Computed values

DFT-r2SCAN gives a Se(Te) center in AgAl3As2Te2 in P-4m2 (sublattice concentration 1/8) a lattice constant a of 4.120 Å, a lattice constant c of 12.36 Å, a mean distance from the doped site to its 4 nearest neighbours of 2.550 Å and a change in volume per atom of -1.367 %.

DFT-PBEsol gives Au4MgIn7 in Amm2 (mid pair) a density of states within about 0.4 eV of the Fermi level of 0.325 states/eV per atom and an interaction energy of the pair (negative for attraction) of -0.023 eV.